{"compound": "GaAlRe2Si2", "space_group": "P2_1/m", "system": "SL with (m, n) = (2, 2)", "method": "DFT-r2SCAN", "mean Ga–neighbor distance (14 nearest neighbors) [Å]": 2.828, "mean Al–neighbor distance (14 nearest neighbors) [Å]": 2.822}
{"compound": "Nb4Co4InGa", "space_group": "Pmc21", "system": "2 + 2 superlattice", "method": "DFT-r2SCAN", "mean Ga–neighbor distance (14 nearest neighbors) [Å]": 2.877}